Computed values

We ran HSE06 on a neutral Te vacancy in AgAlSnTe4 (I-4) (35-atom cell) and found that its calculated widest gap near the Fermi level is 1.045 eV and its calculated gap between filled and empty levels is 1.045 eV.
We ran HSE06 on the neutral tellurium vacancy (VTe) (site 5 of 6) in trigonal cadmium zinc telluride (CdZn5Te6) (No. 156) (supercell size: 36 atoms) and found that its calculated widest gap near the Fermi level is 1.893 eV and its calculated gap between filled and empty levels is 1.893 eV.
When trigonal GaKPH (No. 156) is calculated with TM, the calculated widest gap near the Fermi level is 1.972 eV and the calculated gap between filled and empty levels is 1.972 eV.
We ran sX-LDA on a 2D form of TiHf3S4Se4 and found that its calculated widest gap near the Fermi level is 0.914 eV and its calculated gap between filled and empty levels is 0.914 eV.